optB88-vdW gives half-Heusler yttrium platinum bismuthide (under uniaxial strain of -2% in the [111] direction) an average volume per atom of 25.5 Å3/atom. r²SCAN predicts that TaSbO5 (space group Pm) has a hole conductivity effective mass (directional harmonic mean) of 2.071 m0. PBE+D3(BJ) gives BiAlO3 (bismuth aluminum oxide) (space group Pmm2) (remark: doubtful) a D(E) averaged from about 0.2 eV below to about 0.2 eV above EF of 0.161 states/eV per atom. LDA predicts that the Mn-Cr-Al compound MnCrAl2 (space group Fm-3m) has a lowest zone-centre optic mode frequency (negative when imaginary) of 223.2 cm^-1. PBEsol gives NaAu2 (space group Fd-3m) a D(E) averaged from about 0.2 eV below to about 0.2 eV above EF of 0.232 states/eV per atom. PBE gives ScCoP (scandium cobalt phosphide) (space group Pnma) a formation energy from the elements of -1.15 eV/atom. PBEsol gives MgZnSeTe (space group R3m) a bulk elastic modulus of 49 GPa. PET-MAD-S 1.6 (machine-learned potential) predicts that TaAlN (space group P4/nmm) (remark: without LO-TO splitting) has a highest optical phonon frequency at Γ of 639 cm^-1. PET-OMat-S (machine-learned potential) predicts that Mn3Zn2Tl (space group P4/mmm) has a single-crystal elastic constant C44 of 49.54 GPa. PET-OMat-S (machine-learned potential) gives lithium iron nitride (Li3FeN2) (space group Ibam) (remark: without LO-TO splitting) a highest optical phonon frequency at Γ of 647 cm^-1. PBEsol predicts that RuNbCN (space group P-6m2) has an average volume per atom of 11.8 Å3/atom. PBE predicts that BaPbO3 (space group Pm-3m) (on the lattice of BaMoO3) (remark: doubtful) has a D(E) averaged from about 0.2 eV below to about 0.2 eV above EF of 0.030 states/eV per atom.